DFT results

Calculations on the reaction Cu* + 2 Cl* + 2 CH3OH(g) → Cu vacancy + Cu(OCH3)2(g) + 2 HCl(g) at a top Cu atom (originally bonded to 4 Cl) on CuCl2(001) (1.67 nm² cell) with HSE06-D3(BJ)//r2SCAN+rVV10 (remark: r2SCAN+rVV10 missed its lab check on which materials etch; a lower magnetic state may exist; its electronic state is in doubt) yield an overall reaction energy per atom removed of 5.30 eV.
Calculations on the reaction Zn* + 2 F* + HCl(g) → Zn vacancy + ZnFCl(g) + HF(g) at a top Zn atom (originally bonded to 4 F and 1 O) on fluorinated wz-ZnO(10-10), 11.9 F nm⁻² (cell area 1.34 nm²) with RPBE//r2SCAN+rVV10 (remark: r2SCAN+rVV10 missed its lab check on which materials etch; the surface is metastable, as it has a lower form) yield an overall reaction energy per atom removed of 0.78 eV.
With rev-vdW-DF2//r2SCAN+rVV10, we obtain for the reaction Hf* + 4 Cl* + 3 CH4(g) → Hf vacancy + HfCl(CH3)3(g) + 3 HCl(g) at a top Hf atom (originally bonded to 4 O and 3 Cl) on Cl-covered monoclinic HfO₂(-111), 9.2 Cl atoms/nm² (cell area 1.31 nm²) (remark: r2SCAN+rVV10 missed its lab check on which materials etch; includes the strain of a crowded layer; may include a rearrangement of the surface) an overall reaction energy per atom removed of 7.22 eV.
Calculations on the reaction Zn* + 2 Cl* + en(g) → Zn vacancy + ZnCl2(en)(g) (en = ethylenediamine) at a top Zn atom (originally bonded to 4 Cl) on δ-ZnCl2(100) (1.82 nm² cell) with HSE06-D3(BJ)//r2SCAN+rVV10 (remark: not checked against measurements) yield an overall reaction energy per atom removed of 0.92 eV.
With RPBE//r2SCAN+rVV10, we obtain for the reaction Al* + 3 F* + 2 SiH4(g) → Al vacancy + AlH2F(g) + 2 SiH3F(g) at a top Al atom (originally bonded to 3 O and 3 F) on fluorinated α-Al₂O₃(0001) with 15.3×10¹⁴ F/cm² (cell area 1.37 nm²) (remark: r2SCAN+rVV10 missed its lab check on which materials etch) an overall reaction energy per atom removed of 3.59 eV.
With RPBE//r2SCAN+rVV10, we obtain for the etch reaction MgO(s) + 2 Htfac(g) → Mg(tfac)2(g) + H2O(g) (tfac = trifluoroacetylacetonate) of bulk solid MgO in Fm-3m (remark: only r2SCAN+rVV10 has a lab check's verdict) an overall reaction energy per atom removed of -0.36 eV.
Calculations on the etch reaction MgF2(s) + HCl(g) → MgFCl(g) + HF(g) of bulk MgF2 in P42/mnm with rev-vdW-DF2//r2SCAN+rVV10 (remark: only r2SCAN+rVV10 has a lab check's verdict) yield an overall reaction energy per atom removed of 3.68 eV.
With rev-vdW-DF2//r2SCAN+rVV10, we obtain for the reaction In* + 3 F* + 2 HNMe2(g) → In vacancy + InF(NMe2)2(g) + 2 HF(g) at a top In atom (originally bonded to 3 O and 3 F) on fluorinated In₂O₃(111) surface of the bixbyite phase at a F coverage of 3.4 nm⁻² (cell area 1.78 nm²) (remark: r2SCAN+rVV10 missed its lab check on which materials etch) an overall reaction energy per atom removed of 6.37 eV.
Calculations on the reaction Ga* + 3 F* + HCl(g) → Ga vacancy + GaF2Cl(g) + HF(g) at a top Ga atom (originally bonded to 5 F) on fivefold site of GaF₃(01-12) (cell area 2.01 nm²) with r2SCAN+rVV10 (remark: this method missed its lab check on which materials etch) yield an overall reaction energy per atom removed of 4.34 eV.
Calculations on the reaction Sc* + 3 F* + H(Me2amd)(g) → Sc vacancy + ScF2(Me2amd)(g) + HF(g) (Me2amd = N,N'-dimethylacetamidinate) at a top Sc atom (originally bonded to 5 F) on fivefold site of ScF₃(100) (cell area 1.62 nm²) with ωB97M-V//r2SCAN+rVV10 (remark: r2SCAN+rVV10 missed its lab check on which materials etch; the vacancy's form may be peculiar to r2SCAN+rVV10) yield an overall reaction energy per atom removed of 5.34 eV.
Calculations on the reaction Al* + 3 F* + 2 Zn(C2H5)2(g) → AlF(C2H5)2(g) + 2 ZnF(C2H5)(g) at the added Al atom (originally bonded to 5 F) on AlF₃/α-AlF₃(01-12) with one AlF₃ unit added (cell area 1.92 nm²) with ωB97M-V//r2SCAN+rVV10 (remark: r2SCAN+rVV10 missed its lab check on which materials etch) yield an overall reaction energy per atom removed of 4.67 eV.
Calculations on the reaction In* + 3 F* + 3 HBr(g) → In vacancy + InBr3(g) + 3 HF(g) at a top In atom (originally bonded to 6 F) on (01-12) surface of InF₃ (cell area 1.17 nm²) with ωB97M-V//r2SCAN+rVV10 (remark: r2SCAN+rVV10 missed its lab check on which materials etch) yield an overall reaction energy per atom removed of 2.33 eV.
Calculations on the etch reaction NiCl2(s) + CNCH3(g) → NiCl2(CNCH3)(g) of bulk solid NiCl₂ in R-3m with RPBE//r2SCAN+rVV10 (remark: only r2SCAN+rVV10 has a lab check's verdict; another spin state is close in energy) yield an overall reaction energy per atom removed of -0.18 eV.
Calculations on the reaction La* + 3 F* + SiI4(g) → La vacancy + LaF2I(g) + SiFI3(g) at a top La atom (originally bonded to 9 F) on (0001) surface of LaF₃ (cell area 1.33 nm²) with rev-vdW-DF2//r2SCAN+rVV10 (remark: r2SCAN+rVV10 missed its lab check on which materials etch) yield an overall reaction energy per atom removed of 4.91 eV.
Calculations on the reaction Zr* + 4 F* + Ga(NMe2)3(g) → Zr vacancy + ZrF3(NMe2)(g) + GaF(NMe2)2(g) at a top Zr atom (originally bonded to 6 F) on β-ZrF₄(-111) surface (cell area 1.80 nm²) with ωB97M-V//r2SCAN+rVV10 (remark: r2SCAN+rVV10 missed its lab check on which materials etch) yield an overall reaction energy per atom removed of 3.19 eV.
With RPBE//r2SCAN+rVV10, we obtain for the reaction Sr* + 2 F* + 2 CH4(g) → Sr vacancy + Sr(CH3)2(g) + 2 HF(g) at a top Sr atom (originally bonded to 7 F) on SrF2(111) (1.29 nm² cell) (remark: r2SCAN+rVV10 missed its lab check on which materials etch) an overall reaction energy per atom removed of 10.45 eV.